HSE06 predicts that an Al atom (bonded to 4 O at 1.77 to 1.82 Å; 4.6 Å into the amorphous Al2O3 from the interface) in a stack of amorphous ZrO2/amorphous Al2O3 heterostructure (remark: one small model of the interface) has a ground-state intrinsic atomic orbital (IAO) charge on the aluminum atom of 1.39 e. HSE06 on HSE06+D3(BJ) geometries predicts that an Al atom (bonded to 1 F at 1.66 Å and 3 O at 1.74 to 1.81 Å; bonded to the added F; 1.9 Å into the amorphous Al2O3 from the interface) at an O dangling bond (backed by one Al) with F in place of the O (charge 0; 0.8 Å into the amorphous Al2O3 from the interface) in a stack of amorphous Al2O3 on single-layer MoS2 (remark: one small model of the interface) has a ground-state intrinsic atomic orbital (IAO) charge on the aluminum atom of 1.43 e. HSE06 predicts that an Al atom (bonded to 5 O at 1.81 to 1.99 Å; 4.9 Å into the amorphous Al2O3 from the interface) in a stack of amorphous Al2O3/amorphous In3GaZn2O8 heterostructure (remark: one small model of the interface) has a ground-state intrinsic atomic orbital (IAO) charge on the aluminum atom of 1.32 e. HSE06 gives an Al atom (bonded to 4 O at 1.74 to 1.96 Å; 1.7 Å from the defect's centre; 3.4 Å into the amorphous Al2O3 from the interface) at an O vacancy (charge 0; 5.1 Å into the amorphous Al2O3 from the interface) in a stack of amorphous Al2O3/amorphous InGaZn4O7 heterostructure (remark: one small model of the interface) a ground-state intrinsic atomic orbital (IAO) charge on the aluminum atom of 1.05 e. HSE06 on HSE06+D3(BJ) geometries predicts that an Al atom (bonded to 5 O at 1.82 to 1.95 Å; 2.9 Å into the amorphous Al2O3 from the interface) in a stack of amorphous Al2O3 on SnO(001) (remark: one small model of the interface) has a ground-state intrinsic atomic orbital (IAO) charge on the aluminum atom of 1.35 e. HSE06 gives an Al atom (bonded to 5 O at 1.74 to 2.19 Å; 3.9 Å into the amorphous Al2O3 from the interface) in a stack of Al2O3 on In0.5Ga0.5As(001) with As termination (remark: one small model of the interface; the alloy is an ordered stand-in) a ground-state intrinsic atomic orbital (IAO) charge on the aluminum atom of 1.35 e. HSE06 gives an Al atom (bonded to 1 H at 1.80 Å and 5 O at 1.87 to 2.03 Å; bonded to the added H; 4.2 Å into the amorphous Al2O3 from the interface at the N face (000-1) of GaN) at interstitial H (charge -1; 5.0 Å into the amorphous Al2O3 from the interface at the N face (000-1) of GaN) in a stack of Al2O3 on GaN(0001) (remark: one small model of the interface; the glass has partly ordered) a ground-state intrinsic atomic orbital (IAO) charge on the aluminum atom of 1.20 e. HSE06 gives an Al atom (bonded to 4 O at 1.75 to 1.81 Å; 1.0 Å into the amorphous Al2O3 from the interface) in a stack of Al2O3 on GaAs(001) with Ga termination (remark: one small model of the interface) a ground-state intrinsic atomic orbital (IAO) charge on the aluminum atom of 1.33 e. HSE06 predicts that an Al atom (bonded to 4 O at 1.67 to 1.83 Å; 1.6 Å into the amorphous Al2O3 from the interface) in a stack of Si(001) with an overlayer of Al2O3 (remark: one small model of the interface) has a ground-state intrinsic atomic orbital (IAO) charge on the aluminum atom of 1.36 e. HSE06 predicts that an Al atom (bonded to 4 N at 1.86 to 1.91 Å; 3.8 Å from the defect's centre; 1.6 Å into the Al0.25Ga0.75N from the interface at the Ga face (0001) of GaN) at interstitial H (charge -1; 2.3 Å into the Al0.25Ga0.75N from the interface at the Ga face (0001) of GaN) in a stack of coherently strained Al0.25Ga0.75N on GaN(0001) (remark: one small model of the interface; the alloy is an ordered stand-in) has a ground-state intrinsic atomic orbital (IAO) charge on the aluminum atom of 1.08 e.